DFT results

PdNi$_3$Ge$_2$Si$_2$ (No. 6) by MACE-MPA-0 (machine-learned potential) → B$_0$ 140 GPa